Simulation summary

Task: estimate the r2SCAN meta-GGA result for iridium-193 Mössbauer spectra of monoclinic MnIr3 (C2/m, no. 12).
Answer: mean isomer shift δ with respect to metallic iridium 0.32 mm/s

Task: estimate the r2SCAN meta-GGA result for tetragonal MnPd5P (P4/mmm, no. 123).
Answer: K0 170 GPa